r2SCAN predicts that Sc5SiTe5 in C2/m has a formation energy per atom of -1.30 eV per atom. r2SCAN gives tetragonal Ti₄In₂C in I4₁/amd, No. 141 a volume per atom of 16.3 Å3/atom. r2SCAN predicts that CrB-type HfAl in Cmcm (face: (0 1 0)) has a γ_(010) for the most stable termination of 1.89 J/m². r2SCAN predicts that tetragonal Tm₄As₃Se in I4/mmm, No. 139 has a density of 8.79 g/cm3, a formation energy ΔE_cp relative to the most competing phases of 1 meV per atom and an electronic density of states at the Fermi level N(E_F) of 0.19 per eV per atom. r2SCAN gives the (021) surface of triclinic Na₂Cr₂O₇ in P1̄, No. 2 (no spin) a surface energy of 0.21 J/m². the study of a defect in HSE06 (with r2SCAN+rVV10's lattice and size correction) predicts that a hydrogen interstitial (Hᵢ) in monoclinic Pb₂Ti₃O₈ in C2/m, No. 12 has a HSE06 acceptor ionisation energy of the defect, measured from the top of the valence band of 2.65 eV and a HSE06 formation energy of H_i⁺ at the VBM (H₂ gas reference) of -1.00 eV. r2SCAN gives monoclinic Pd₄AgGa in C2/m, No. 12 a formation energy per atom of -0.34 eV per atom. the study of a molecule's splitting in DFT (r2SCAN, on a path from the gas that only a learned potential relaxed) predicts that the (010) surface of MgAl2SiN4 in Pmn21 (remark: on (010)) has a r²SCAN barrier height E_b for dissociative chemisorption of gaseous H₂ of 0 eV.